First-principles data

With GGA-PBE, we obtain for PdBe₃ in P6₃/mmc an E_form of -0.31 eV per atom.

Calculations on CsSnF₃ (cesium trifluorostannate) in Pnma with r²SCAN yield an E_form of -2.70 eV per atom.